Calculated properties

| formula | space group | case | theory | remark | result | measured |
|---|---|---|---|---|---|---|
| BaMo0.5W0.5O4 | I41/a | substitutionally disordered alloy | r²SCAN | - | enthalpy of formation -2.82 eV/atom | - |
| ordered CdSe0.2S0.8 | R3m | F_Se center, in the growth limit that most favours this defect | r2SCAN+rVV10 with HSE06 band edges | - | formation energy with the Fermi level at midgap 0.46 eV | - |
| 3C-SiC | - | platinum diffusing interstitially, neutral charge state | RPA+ on HSE06's orbitals | this method missed its lab check | three-dimensional diffusion barrier 2.26 eV | - |
| Ti2InN | P63/mmc | neutral In vacancy, In-rich | r²SCAN | - | formation energy 1.71 eV | - |
| Ni1.75Mg0.25V2O7 | P21/c | substitutionally disordered alloy | r2SCAN+U | - | average Ni–O nearest-neighbor distance 2.05 Å; average Mg–O nearest-neighbor distance 2.07 Å | - |
| Li2Pt(IO3)6 | P3 | N_O center, Wyckoff position 3d (0.53, 0.39, 0.32), chemical potentials set by the host's decomposition products | r2SCAN with HSE06 band edges | - | formation energy with the Fermi level at midgap 4.42 eV | - |
| KZn(BH4)Cl2 | P21/m | (100) surface, ending in half a plane of K over H and Cl | r²SCAN | - | perpendicular relaxation of the outermost potassium atoms away from the slab's central plane -0.45 Å | - |
| BaSrZn2O2Se2 | P3m1 | La on Ba's site | DD-RSH-CAM | - | E(0/+1) - E_VBM 3.99 eV; E_CBM - E(0/+1) 0.03 eV | - |
| Ba(NO3)Cl | Pnma | (101) surface, top layer 3 O, then Ba, from the bulk band edges | r²SCAN | - | ionization potential 6.89 eV | - |
| SbSiTe3 | R-3 | F_Te center, in the growth limit that most favours this defect | r2SCAN+rVV10 with HSE06 band edges | - | E_form at the VBM (q = +1) 0.92 eV; E_form at the VBM (q = 0) 1.40 eV; E_form at the VBM (q = -1) 2.68 eV | - |
| Fe2MnGe | P4/mmm | (001) surface, top layer MnGe, then 2 Fe | r²SCAN | - | workfunction 4.43 eV | - |
| RbCrI3 | C2/c | (110) surface, top layer RbI, then Rb | r2SCAN+U+rVV10 | - | surface energy per unit area 0.15 J/m² | - |
| fcc Ni | - | vacancy-mediated indium diffusion on the nickel sublattice | r²SCAN | - | three-dimensional migration energy 1.38 eV; highest transition state energy for dopant hopping 0.60 eV; activation energy for diffusion (Ea) 2.51 eV; vacancy formation energy 1.52 eV; E_bind of the vacancy-impurity complex (attractive if > 0) 0.39 eV | Ni (Fm-3m): activation energy of diffusion 250 kJ/mol (for In, impurity diffusion in the lattice) |
| Y(CN2)F | P21/m | S on N's site, site 2e at 0.56 0.25 0.78, in equilibrium with the phases into which the crystal would decompose | r2SCAN with HSE06 band edges | - | E_form at the VBM (q = +1) 1.23 eV; E_form at the VBM (q = 0) 4.02 eV; E_form at the VBM (q = -1) 7.03 eV | - |
| K3BS3 | P21/c | (10-1) surface, ending in K over KS | r2SCAN+rVV10 | - | surface energy per unit area 0.37 J/m² | - |
| D03 Mn3Si | - | (110) surface, top layer Mn3Si, then Mn3Si | r²SCAN | - | isotropic part of the surface stress tensor (positive for tension) -1.1 N/m | - |